{"compound": "fluorinated monoclinic HfO2(-111) surface (18.3 F/nm²)", "system": "surface Hf atom (bonded to 3 O and 4 F, and to N of the adsorbate; 2.2 Å below the adsorbate-free surface's top heavy atom) beside intact adsorbed benzotriazole, at a coverage of 0.76/nm²", "method": "PBEsol ΔSCF on r²SCAN+rVV10 geometries", "remark": "its lab check passed, but had no case like this; the surface is metastable, as it has a lower form; a bond of the surface opens; less sure for a transition metal in a compound", "core-level Hf 4f7/2 binding-energy shift (relative to the substrate's own line) [eV]": 0.69}
{"compound": "clean monoclinic ZrO2(-111) slab", "system": "Hf atom (bonded to 4 I, and to 2 O of the surface) of intact adsorbed HfI4, at a coverage of 0.75/nm²", "method": "PBEsol ΔSCF on r²SCAN+rVV10 geometries", "remark": "not checked against measurements; less sure for a transition metal in a compound", "core-level Hf 4f7/2 binding-energy shift (relative to Hf bonded to 4 I in gaseous HfI4) [eV]": -1.64}
{"compound": "bare TiN(100)", "system": "Hf atom (bonded to 4 N, and to N of the surface) of intact adsorbed Hf(NEtMe)4, coverage 0.56 per nm²", "method": "RPBE ΔSCF on r²SCAN+rVV10 geometries", "remark": "not checked against measurements; less sure for a transition metal in a compound", "core-level Hf 4f7/2 binding-energy shift (relative to Hf bonded to 4 N in gaseous Hf(NEtMe)4, after adding the adsorbate-free surface's work function) [eV]": -1.35}
{"compound": "La2O3(0001) (hexagonal phase, clean surface)", "system": "Hf atom (bonded to 4 Cl, and to O of the surface) of intact adsorbed HfCl4, at a coverage of 0.83/nm²", "method": "HSE06 ΔSCF on r²SCAN+rVV10 geometries", "remark": "not checked against measurements; a little less sure, as it converged slowly; less sure for a transition metal in a compound", "core-level Hf 4f7/2 binding-energy shift (relative to Hf bonded to 4 Cl in gaseous HfCl4) [eV]": -2.60}
{"compound": "hydroxylated (001) face of anatase-phase TiO2 bearing 4.7 terminal OH groups per square nanometer", "system": "Hf atom (bonded to 4 O, and to 2 O of the surface) of intact adsorbed Hf(OMe)4, at a coverage of 0.78/nm²", "method": "r²SCAN ΔSCF on r²SCAN+rVV10 geometries", "remark": "not checked against measurements; the real surface's full reconstruction is left out; less sure for a transition metal in a compound", "core-level Hf 4f7/2 binding-energy shift (relative to Hf bonded to 4 O in gaseous Hf(OMe)4) [eV]": 0.73, "initial-state part of the Hf 4f7/2 shift (relative to Hf bonded to 4 O in gaseous Hf(OMe)4) [eV]": 2.19, "final-state (screening) part of the Hf 4f7/2 shift (relative to Hf bonded to 4 O in gaseous Hf(OMe)4) [eV]": -1.46}
{"compound": "bare W(110) surface", "system": "Hf atom (bonded to 3 N and C, and to 3 W of the surface) of intact adsorbed HfCp(NMe2)3, at a coverage of 0.88/nm²", "method": "RPBE ΔSCF on r²SCAN+rVV10 geometries", "remark": "not checked against measurements; partly dissociated, with a bond stretched by over 18%; less sure for a transition metal in a compound", "core-level Hf 4f7/2 binding-energy shift (relative to Hf bonded to 3 N and 5 C in gaseous HfCp(NMe2)3, after adding the adsorbate-free surface's work function) [eV]": -0.64}
{"compound": "dimerized (100) surface of Si0.5Ge0.5 with (2×1) periodicity and one chlorine atom adsorbed on each dimer atom", "system": "Hf atom (in C8H24HfN4; bonded to 4 N, and to Cl of the surface) of reacted Hf(NMe2)4 (turned into C8H24ClHfN4 (with Cl from the slab, on Si)), at a coverage of 0.82/nm²", "method": "r²SCAN ΔSCF on r²SCAN+rVV10 geometries", "remark": "not checked against measurements; one random arrangement of the alloy; other products may be lower; less sure for a transition metal in a compound", "core-level Hf 4f7/2 binding-energy shift (relative to Hf bonded to 4 N in gaseous Hf(NMe2)4) [eV]": 0.51, "initial-state part of the Hf 4f7/2 shift (relative to Hf bonded to 4 N in gaseous Hf(NMe2)4) [eV]": 1.67, "final-state (screening) part of the Hf 4f7/2 shift (relative to Hf bonded to 4 N in gaseous Hf(NMe2)4) [eV]": -1.16}
{"compound": "a-Al2O3 functionalized with OH at 7.2 groups/nm²", "system": "Hf atom (in C16H41HfN4; bonded to 4 N, and to O of the surface) of reacted Hf(NEt2)4 (turned into C16H41HfN4 (with H from the slab, on O)), at a coverage of 0.45/nm²", "method": "PBEsol ΔSCF on r²SCAN+rVV10 geometries", "remark": "not checked against measurements; one small patch, and a learned potential made the glass; the surface is metastable, as it has a lower form; other products may be lower; less sure for a transition metal in a compound", "core-level Hf 4f7/2 binding-energy shift (relative to Hf bonded to 4 N in gaseous Hf(NEt2)4) [eV]": -0.05}
{"compound": "bare Al(111) surface", "system": "Hf atom (bonded to 3 N and 5 C) of intact adsorbed HfCp(NMe2)3, at a coverage of 0.91/nm²", "method": "RPBE ΔSCF on r²SCAN+rVV10 geometries", "remark": "not checked against measurements; the hole is probably overscreened in this small cell; a charge-transfer final state, so the main line may lie higher; less sure for a transition metal in a compound", "core-level Hf 4f7/2 binding-energy shift (relative to Hf bonded to 3 N and 5 C in gaseous HfCp(NMe2)3, after adding the adsorbate-free surface's work function) [eV]": 0.09}